Simulation summary

A surface Hf atom (bonded to 3 O and 4 F, and to F of the adsorbate; 2.2 Å below the adsorbate-free surface's top heavy atom) beside intact adsorbed hexafluorobutadiene on fluorinated monoclinic HfO2(-111), with 18.3 F per nm² (coverage 0.76 per nm²) was studied in HSE06 ΔSCF on r2SCAN+rVV10 geometries (remark: its lab check passed, but had no case like this; the surface is metastable, as it has a lower form; less sure, as electrons probably drifted into a level that the hole pulls down; less sure for a transition metal in a compound), where its Hf 4f7/2 BE shift from the substrate signal equals 1.10 eV.